First-principles data

Tl2Hf2O5 [C2/m] by HSE06 → magnetic moment 0.0 μB per atom
RaMn2Bi2 [No. 139], double counting: following, kelvin: 600 by PBEsol+DMFT at 600 K, paramagnetic → paramagnet's largest lasting local moment along one axis by DMFT 4.7 μB, largest instantaneous local moment along one axis by DMFT 4.74 μB
BaLuCuTe2S [No. 63] by r²SCAN → magnetic moment 0.0 μB per atom
GdRe4GeB [Cmmm] by r²SCAN → formation energy -0.3 eV per atom